Calculated properties

Hf$_{35}$Al$_{14}$C$_{21}$Br in No. 146, NM calculation / DFT (r2SCAN) / density ρ 10.30 g/cm^3 / atomization energy per atom 6.93 eV/atom / total DOS at the Fermi energy 0.291 per eV per atom
Ta$_2$FeAl$_3$ in No. 57 / DFT (r2SCAN) / density ρ 9.30 g/cm^3 / atomization energy per atom 5.61 eV/atom / total DOS at the Fermi energy 0.394 per eV per atom
SrIr in Cmcm / r²SCAN+rVV10 / density ρ 8.45 g/cm^3 / energy relative to competing phases 27 meV per atom / atomization energy per atom 5.04 eV/atom / total DOS at the Fermi energy 0.44 per eV per atom
Cu$_{16}$MgCd$_7$O$_{32}$ in No. 82 / r²SCAN+U / density ρ 6.59 g/cm^3 / energy relative to competing phases 11 meV per atom
Y$_2$Al$_3$ in No. 43 / DFT (r2SCAN) / density ρ 3.81 g/cm^3 / energy relative to competing phases 44 meV per atom / atomization energy per atom 4.30 eV/atom / total DOS at the Fermi energy 0.72 per eV per atom
Sr2ZnAl in R3m / DFT (r2SCAN) / density ρ 3.08 g/cm^3 / energy relative to competing phases 13 meV per atom / atomization energy per atom 2.38 eV/atom / total DOS at the Fermi energy 0.98 per eV per atom
Zr$_3$TiO$_8$ in No. 42 / DFT (r2SCAN) / density ρ 5.62 g/cm^3 / atomization energy per atom 7.32 eV/atom
LuPdIn in No. 189 / DFT (r2SCAN) / density ρ 10.58 g/cm^3 / energy relative to competing phases -29 meV per atom / atomization energy per atom 4.47 eV/atom / total DOS at the Fermi energy 0.70 per eV per atom
TaGa$_2$ in No. 194 / DFT (r2SCAN) / density ρ 11.56 g/cm^3 / energy relative to competing phases 237 meV per atom / atomization energy per atom 4.56 eV/atom / total DOS at the Fermi energy 0.56 per eV per atom
MnAu4 in I4/m / DFT (r2SCAN) / density ρ 16.42 g/cm^3 / energy relative to competing phases -11 meV per atom / atomization energy per atom 3.58 eV/atom / total DOS at the Fermi energy 0.29 per eV per atom [observed: density = 16.7 g/cm³ (ordered tetragonal)]
Sc$_5$SiTe$_4$ in No. 166 / DFT (PBEsol) / density ρ 5.36 g/cm^3 / energy relative to competing phases 22 meV per atom / total DOS at the Fermi energy 0.56 per eV per atom
ε1-Cu3Ge in Pmmn / r²SCAN+rVV10 / density ρ 8.95 g/cm^3 / energy relative to competing phases 1 meV per atom / atomization energy per atom 4.11 eV/atom / total DOS at the Fermi energy 0.26 per eV per atom
Tm$_2$OS$_2$ in No. 14 / DFT (r2SCAN) / density ρ 7.58 g/cm^3 / energy relative to competing phases 19 meV per atom
In$_3$AlO$_6$ in No. 148 / DFT (r2SCAN) / density ρ 6.57 g/cm^3 / energy relative to competing phases 25 meV per atom / atomization energy per atom 4.96 eV/atom
chalcopyrite BeSnAs2 in I-42d / r²SCAN+rVV10 / density ρ 5.23 g/cm^3 / energy relative to competing phases -77 meV per atom / atomization energy per atom 3.61 eV/atom
TbAuIn2 in Cmcm / DFT (r2SCAN) / density ρ 10.63 g/cm^3 / energy relative to competing phases 47 meV per atom / total DOS at the Fermi energy 0.41 per eV per atom